Calculated properties

ZrSi5N8 (R-3m) by GGA-PBEsol => Debye temperature from elastic constants 1007 K
zinc hafnium oxide (ZnHfO3) (R3c) by r²SCAN => Debye temperature from elastic constants 463.4 K